GaAl3P3Sb (R3m) / PET-OMat-S (machine-learned potential) / single-crystal elastic constant C44: 35.07 GPa / Poisson's ratio from the Hill-averaged bulk and shear moduli: 0.263 / H_V (empirical estimate): 5.841 GPa / isotropic aggregate V_P: 6.034 km/s / aggregate shear-wave velocity V_S: 3.423 km/s / Debye temperature derived from elastic moduli: 398.6 K
CuAgZnTiS4 (I-4, No. 82) / PET-OMAD-S (machine-learned potential) / single-crystal elastic constant C44: 26.21 GPa / Poisson's ratio from the Hill-averaged bulk and shear moduli: 0.381 / isotropic aggregate V_P: 4.885 km/s / aggregate shear-wave velocity V_S: 2.141 km/s / Debye temperature derived from elastic moduli: 266.9 K
RuPt2Al4 (R-3m) / PET-OMAD-S (machine-learned potential) / single-crystal elastic constant C44: 82.23 GPa / Poisson's ratio from the Hill-averaged bulk and shear moduli: 0.271 / isotropic aggregate V_P: 5.418 km/s / aggregate shear-wave velocity V_S: 3.039 km/s / Debye temperature derived from elastic moduli: 408.7 K
In5Ga2As7 (R3m, No. 160) / PET-OMAD-S (machine-learned potential) / single-crystal elastic constant C44: 22.97 GPa / Poisson's ratio from the Hill-averaged bulk and shear moduli: 0.289 / H_V (empirical estimate): 3.992 GPa / isotropic aggregate V_P: 4.025 km/s / aggregate shear-wave velocity V_S: 2.193 km/s / Debye temperature derived from elastic moduli: 243.6 K
In6As5Sb (P3m1, No. 156) / PET-MAD-S 1.6 (machine-learned potential) / single-crystal elastic constant C44: 21.14 GPa / Poisson's ratio from the Hill-averaged bulk and shear moduli: 0.298 / H_V (empirical estimate): 3.801 GPa / isotropic aggregate V_P: 3.964 km/s / aggregate shear-wave velocity V_S: 2.125 km/s / Debye temperature derived from elastic moduli: 228.9 K
Ti2ZrMo2 (R-3m, No. 166) / MACE-MPA-0 (machine-learned potential) / single-crystal elastic constant C44: 56.93 GPa / Poisson's ratio from the Hill-averaged bulk and shear moduli: 0.353 / isotropic aggregate V_P: 5.377 km/s / aggregate shear-wave velocity V_S: 2.562 km/s / Debye temperature derived from elastic moduli: 330.9 K
ZnIn2SnP4 (I-42m, No. 121) / PET-OMat-S (machine-learned potential) / single-crystal elastic constant C44: 45.71 GPa / Poisson's ratio from the Hill-averaged bulk and shear moduli: 0.262 / isotropic aggregate V_P: 4.865 km/s / aggregate shear-wave velocity V_S: 2.761 km/s / Debye temperature derived from elastic moduli: 313.3 K
Mg2SrO3 (P-3m1, No. 164) / PET-OMAD-S (machine-learned potential) / single-crystal elastic constant C44: 82.89 GPa / Poisson's ratio from the Hill-averaged bulk and shear moduli: 0.234 / isotropic aggregate V_P: 7.301 km/s / aggregate shear-wave velocity V_S: 4.302 km/s / Debye temperature derived from elastic moduli: 626.0 K
W4STe7 (P3m1, No. 156) / rVV10 / single-crystal elastic constant C44: 16.33 GPa / Poisson's ratio from the Hill-averaged bulk and shear moduli: 0.217
HfTiIr2Zn2Ga2 (P-4m2) / DFT-PBEsol / single-crystal elastic constant C44: 90.11 GPa / Poisson's ratio from the Hill-averaged bulk and shear moduli: 0.395 / isotropic aggregate V_P: 4.334 km/s / aggregate shear-wave velocity V_S: 1.806 km/s / Debye temperature derived from elastic moduli: 247.5 K
Zr6ZnP2 (P-62m) / PET-OMat-S (machine-learned potential) / single-crystal elastic constant C44: 65.02 GPa / Poisson's ratio from the Hill-averaged bulk and shear moduli: 0.312 / isotropic aggregate V_P: 5.453 km/s / aggregate shear-wave velocity V_S: 2.849 km/s / Debye temperature derived from elastic moduli: 354.1 K
LaInAl (P6_3/mmc, No. 194) / optPBE-vdW / single-crystal elastic constant C44: 53.60 GPa / Poisson's ratio from the Hill-averaged bulk and shear moduli: 0.215 / isotropic aggregate V_P: 4.341 km/s / aggregate shear-wave velocity V_S: 2.616 km/s / Debye temperature derived from elastic moduli: 288.6 K
AgIn3P2Se2 (P-4m2, No. 115) / DFT (LDA) / single-crystal elastic constant C44: 23.36 GPa / Poisson's ratio from the Hill-averaged bulk and shear moduli: 0.359 / isotropic aggregate V_P: 4.103 km/s / aggregate shear-wave velocity V_S: 1.926 km/s / Debye temperature derived from elastic moduli: 217.7 K
CaFe2HfO6 (R3, No. 146) / DFT-PBEsol (remark: not the ground state; doubtful) / single-crystal elastic constant C44: 64.20 GPa / highest phonon frequency at q = 0 for the cell used in the calculation: 603.1 cm⁻¹ / Poisson's ratio from the Hill-averaged bulk and shear moduli: 0.325 / isotropic aggregate V_P: 6.184 km/s / aggregate shear-wave velocity V_S: 3.150 km/s / Debye temperature derived from elastic moduli: 476.3 K
SrLaInSn (F-43m, No. 216) / DFT-PBEsol / single-crystal elastic constant C44: 36.46 GPa / Drude plasma energy ħω_p averaged over directions: 4.282 eV / orientationally averaged ρλ figure of merit: 15.76 10⁻¹⁶ Ω m² / Poisson's ratio from the Hill-averaged bulk and shear moduli: 0.312
In7P3AsSb3 (R3m) / DFT-PBEsol / single-crystal elastic constant C44: 21.36 GPa / Poisson's ratio from the Hill-averaged bulk and shear moduli: 0.303 / H_V (empirical estimate): 3.575 GPa / isotropic aggregate V_P: 3.950 km/s / aggregate shear-wave velocity V_S: 2.102 km/s / Debye temperature derived from elastic moduli: 226.1 K